Computed values

At the PBEsol on r²SCAN geometries level, dissolved Y in OsAl (Pm-3m) (rich limits set by the pure elements or spontaneous vacancies, ignoring other compounds) (remark: the same calculation in r2SCAN missed its lab check; this route is in doubt) shows a Q (V_Os mechanism, equilibrium, Os-rich, from the most stable site) of 4.13 eV, an activation energy for Al-vacancy-mediated diffusion at equilibrium under Os-rich conditions, referenced to the most stable site of 5.96 eV, an activation energy for Os-vacancy-mediated diffusion at equilibrium under Al-rich conditions, referenced to the most stable site of 3.37 eV and a Q (V_Al mechanism, equilibrium, Al-rich, from the most stable site) of 8.02 eV.